Simulation summary

SrCuBiS₃ (strontium copper bismuth sulfide) (Cmcm), neutral vacancy on the S sublattice (6-fold site), simulation box of 36 atoms
functional: r²SCAN
largest shift of a host atom: 0.394 Å